formula, space group, system, theory, remark, result
freestanding rutile-type TiO₂ (P42/mnm) nanosheet with (001) faces and a thickness of 5 cation layers, -, bare, LDA on r²SCAN+rVV10 geometries, not checked against measurements, surface formation energy (mean of both faces) 1.98 J/m²; vacuum-level difference ΔE_vac between the two sides (absolute value) 0.00 eV
a free-standing (101) film of 5 cation layers cut from tetragonal (P42/nmc) Hf0.5Zr0.5O2, -, "indexed on a 3.6 × 3.6 × 5.2 Å cell, Hf and Zr in alternate planes, in-plane lattice relaxed, with areas as cut, bare", LDA on r²SCAN+rVV10 geometries, not checked against measurements, surface formation energy (mean of both faces) 1.19 J/m²; E − E(bulk monoclinic P21/c) 420.2 meV per cation; energy of the parent bulk crystal relative to the bulk monoclinic (P21/c) phase 84.7 meV per cation; vacuum-level difference ΔE_vac between the two sides (absolute value) 0.13 eV
freestanding (001)-oriented antipolar Pbca HfO₂ thin film with a thickness of 4 cation layers, -, "indexed on a 10.0 × 5.2 × 5.0 Å cell, bare", PBEsol on r²SCAN+rVV10 geometries, not checked against measurements, surface formation energy (mean of both faces) 1.78 J/m²; E − E(bulk monoclinic P21/c) 764.1 meV per cation; energy of the parent bulk crystal relative to the bulk monoclinic (P21/c) phase 42.3 meV per cation; vacuum-level difference ΔE_vac between the two sides (absolute value) 0.00 eV
free-standing (010) slab of polar orthorhombic (Pca21) ZrO₂ with 6 cation layers, -, "polar axis c, with 2 × (O replaced by 2 F) on each face per 27 Å² cell", LDA on r²SCAN+rVV10 geometries, not checked against measurements; it may have no barrier to the lower form; only metastable, "surface formation energy (mean of both faces, relative to the crystal and free HF and H2O at 0 K) -1.05 J/m²; energy above the monoclinic bulk (space group P21/c), with HF and H₂O referenced to the free molecules at 0 K -253.9 meV per cation; ΔE per O → 2 F exchange vs. the bare slab (HF in, H₂O out, negative if favorable) -2.496 eV; vacuum-level difference ΔE_vac between the two sides (absolute value) 1.68 eV"
freestanding rutile-type GeO₂ (P42/mnm) nanosheet with (100) faces and a thickness of 6 cation layers, -, bare, one-shot HSE06 on r²SCAN+rVV10 orbitals and geometries, not checked against measurements, surface formation energy (mean of both faces) 1.04 J/m²; energy relative to bulk rutile (P42/mnm) 274.6 meV per cation
WSi2, I4/mmm, "(101) surface, outer planes as cut: W/Si/Si/W at depths of 0.0/1.0/2.0/3.0 Å, axes: 3.2 × 3.2 × 7.9 Å", r²SCAN+rVV10//rev-vdW-DF2, not checked against measurements, surface formation energy (at mid-range chemical potentials) 4.53 J/m²
unsupported (100) thin film of β-phase (C2/m) Ga₂O₃ with a thickness of 6 cation layers, -, "indexed on a 12.2 × 3.0 × 5.8 Å cell, 2×1 cell, with 4 H2O taken up on each face per 35 Å² cell", r²SCAN on r²SCAN+rVV10 geometries, the same calculation in r2SCAN+rVV10 missed its lab check, "surface formation energy (mean of both faces, relative to the crystal and free H2O at 0 K) -0.64 J/m²; adsorption energy per H₂O relative to the bare film (negative if favorable) -0.726 eV"
cubic NiAl (nickel monoaluminide), Pm-3m, "crystal surface cut parallel to the (3 3 -1) plane, unreconstructed, vicinal to (110), second lowest-energy edge termination in PBEsol at midway chemical potentials, whose least coordinated atom is Ni with 7 neighbours, with 0.5 fewer Al atoms per period than the crystal and its terraces would have", RPBE on rescaled PBEsol geometries, not checked against measurements, surface formation energy (chemical potentials midway between the pure elements' limits) 1.71 J/m²